DFT results

Crystal	Symmetry	Functional	Theoretical bandgap energy [eV]	measured
LuB2C2	P4/mbm	optB88-vdW	0.00	LuB2C2 (phase not stated): band gap = 0 eV (a metal, no gap)
NbWTa₂C₄	Cmmm, no. 65	DFT-PBEsol	0.00	-